Simulation summary

crystal; space group; method; result
Au₂Ag₃Ca; Imm2, #44; r²SCAN; average distance between Ag and its 6 nearest neighbours 2.913 Å
NaAgFeBr4; P2/m; HSE; "average distance between Ag and its 6 nearest neighbours 2.901 Å; average distance between Na and its 6 nearest neighbours 2.966 Å"